Computed values

When trigonal Zr2SnPtSe8 [P3m1, #156] is calculated with HSE06+D3(BJ), the theoretical energy gap is 0.57 eV.
When trigonal Sn3Ge4C [P3m1, #156] is calculated with DFT (PBEsol), the theoretical energy gap is 0.00 eV.
We ran rVV10 on monoclinic At2Cl [C2, #5] (on the lattice of At2Br) and found that its theoretical energy gap is 0.45 eV.
We ran DFT (LDA) on tetragonal KN3 and found that its theoretical energy gap is 4.11 eV.
When tetragonal YScInN3 [I4mm, #107] is calculated with DFT (LDA), the theoretical energy gap is 0.48 eV.
When hexagonal LaNi3Cu2 [P6/mmm, #191] (-2.4% biaxial strain in the (0001) plane) is calculated with HISS, the theoretical energy gap is 0.00 eV. Measurements on unstrained LaNi3Cu2 (Haucke compound, P6/mmm) find a band gap of 0 eV (a metal, no gap).
We ran DFT (LDA) on CaLa3Al8 [P3m1] and found that its theoretical energy gap is 0.00 eV.
When tetragonal SrLiO2 [P4/mmm, #123] (on the lattice of SrAgO2) is calculated with hybrid DFT (HSE06), the theoretical energy gap is 0.00 eV.